DFT results

- the transition state of the gas-phase protolysis SiH2I2 + (CH3)2NNH2 → SiHI2NHN(CH3)2 + H2, singlet path: ωB97X-D3(BJ) H–H distance of the bond being formed 1.09 Å, H-H Mayer bond order (forming bond) 0.41